Calculated properties

r2SCAN-D4/SMD//B3LYP-D4 predicts that hydrated OH⁻ cleaving the Ge-Ge bond of Ge(OGeH₃)(GeH₃)₂-GeH₃, a cluster model of Ge under its native oxide (direct mechanism with no adduct intermediate, 3 additional explicit waters, etchant concentration 1 mol/L) (remark: this method missed its lab check; the change with temperature is unreliable; ωB97M-V's barriers for Ge and SiGe are far above those from measured etch rates) has a log10 of the per-bond transition state theory rate in s⁻¹ at 80 °C in 1 M etchant of -0.2.